Computed values

Formula & Symmetry & Case & Theory & Remark & Result \\
\hline
GaN(10-10) with all outermost Ga and N atoms singly capped by F and H respectively & - & etch step *GaF + *NH + HF(g) + HF(g) → *GaF-F + *NH-H + HF(g) (HF splitting its H-F bond over GaF and NH, with a second HF as the proton's relay), 0.99 nm² surface cell & r2SCAN+rVV10 & - & Ga–F distance of the newly created bond at the product geometry 1.83 angstrom; N–H distance of the newly created bond at the product geometry 1.04 angstrom \\
Mo2C (dimolybdenum carbide) & Pbcn & Hf dissolved, Δμ_i ≤ 0 and vacancy E_f ≥ 0 as the only bounds on the rich limits, no limits from other compounds & r2SCAN & this method missed its lab check & Mo-rich equilibrium activation enthalpy of diffusion via V_Mo, with its most stable site as the zero of energy 5.08 eV; equilibrium activation energy Q for diffusion via Mo vacancies in the C-rich limit, measured from its lowest-energy site 4.82 eV \\
diamond (carbon) & - & substitutional As atom complexed with a C vacancy, spin-polarized, total moment 1 μB at charge state 0 and 0 μB at charge state -1 & DD-r2SCAN & such values missed their lab check & luminescence band width at 0 K for capture of an electron by the defect with charge 0 0.23 eV; free-to-bound emission linewidth at 0 K (hole capture in charge state -1) 0.22 eV \\
Si on Ga's site with added H near the interface of amorphous SiO2 on β-Ga2O3(-201) & - & β-Ga2O3, d = 2.5 Å from interface 1 & HSE06 & one site in one model; its depth differs with its charge & M_tot (spin) for charge state +2 0.00 Bohr magnetons \\